Simulation summary

* InN, N-site Ge, substituted fraction x = 1/18: PBEsol a-axis lattice constant 3.558 Å, lattice parameter c 5.817 Å, doped-site bond distance d_avg, averaged over the 4 nearest neighbours 2.493 Å, ΔV_atom/V_atom 3.571 %